First-principles data

YZr2Te3 (space group C2/m) by r2SCAN+rVV10 -> magnetic moment 0.00 μB per atom